Compound & Symmetry & System & Theory & Remark & Result & observed \\
\hline
CuS & P6$_{3}$mc & - & rev-vdW-DF2 & - & energy of formation -0.3 eV per atom & CuS (P63/mmc): formation enthalpy -53.1 kJ/mol (298 K) \\
GeSi & Cm & +2.4% [010] uniaxial strain & PBEsol & doubtful: the gap is so narrow that the bands may be inverted & mean electron mass 0.29 electron masses & - \\